Simulation summary

crystal, system, theory, mean length of the S-W bonds to the surface [Å], mean Bader charge of a molecule's largest adsorbed fragment [e], change in the cell's dipole moment from the uninhibited surface (positive if its positive end points outward) [e Å]
clean (110) surface of tungsten, "inhibitor layer of 1-octanethiol (bound by OctSH → C8H17S* + ½ H2), 1.48 nm² cell, 0.7 molecules per nm²", r2SCAN+rVV10, 2.44, -0.69, 0.75